Calculated properties

DFT-PBEsol gives AlNi<sub>8</sub> (001) [I4/mmm, No. 139] (d<sub>slab</sub> = 7.0 Å) a work function φ of 4.98 eV.
DFT-PBEsol gives Sn<sub>3</sub>Ni (0001) [P6<sub>3</sub>/m, No. 176] (d<sub>slab</sub> = 5.9 Å) a work function φ of 4.41 eV.
DFT (LDA) gives a (110)-oriented film of In<sub>5</sub>AgMg<sub>4</sub> (film thickness ~9 Å) a work function φ of 4.24 eV.
DFT-PBEsol gives a (010) film of In5Ge (about 8 Å thick) a work function φ of 3.96 eV.
DFT (LDA) predicts that SnTaTi<sub>2</sub> (110) [P4/mmm, No. 123] (d<sub>slab</sub> = 9.6 Å) has a work function φ of 4.68 eV.
r2SCAN+D3(BJ)-ATM predicts that the (100) surface of ZrPd7As2 [I4/mmm] (4.0 Å film) has a work function φ of 4.59 eV.
DFT-HSE06 gives Ni<sub>4</sub>Mo (101) [I4/m, No. 87] (d<sub>slab</sub> = 11.9 Å) a work function φ of 4.66 eV.
rev-vdW-DF2 predicts that the (110) surface of TiWN [I41md] (7.4 Å film) has a work function φ of 3.76 eV.
r2SCAN+SOC gives silicon incorporated on the carbon sublattice in a sheet of Nb<sub>2</sub>CSe<sub>2</sub> (sublattice concentration 1/9) a work function φ of 5.21 eV.
TM predicts that a (0001)-oriented film of Co<sub>2</sub>Si<sub>3</sub> (film thickness ~9 Å) has a work function φ of 4.70 eV.
DFT-r2SCAN gives the (101) surface of Ba4Mg3 [I4/mmm] (12.5 Å film) a work function φ of 2.47 eV.
DFT-PBEsol gives the (110) surface of Ta3Nb2W5 [P2/m] (4.7 Å film) a work function φ of 4.09 eV.
vdW-DF3-opt2 gives Ga<sub>2</sub>Zn<sub>2</sub>Y (100) [I4/mmm, No. 139] (d<sub>slab</sub> = 8.1 Å) a work function φ of 4.31 eV.
DFT-r2SCAN gives PbCa (110) [P4/mmm, No. 123] (d<sub>slab</sub> = 15.1 Å) a work function φ of 2.96 eV.
DFT-PBEsol predicts that the (110) surface of ZrRuFeSn [F-43m] (11.1 Å film) has a work function φ of 4.25 eV.
DFT-r2SCAN gives a (11-20)-oriented film of PtY<sub>2</sub>Te (thickness ≈ 10 Å, indices referred to the ordered cell, Pd substituted for the outermost Pt) a work function φ of 3.35 eV.